Calculated properties

## Al₄GaB₇P₁₂ (Cm), near configuration
GGA-PBEsol results
remark: doubtful: the cell isn't fully relaxed
D(E) averaged from about 0.4 eV below to about 0.4 eV above EF: 0.059 states/eV per atom
defect–defect interaction energy (negative if attractive): -0.469 eV

## Mo₉NiSi₆ (C2), V_Si× defect (next to 9 Mo and 1 Ni), 32-atom supercell
GGA-PBEsol results
D(E) averaged from about 0.4 eV below to about 0.4 eV above EF: 0.646 states/eV per atom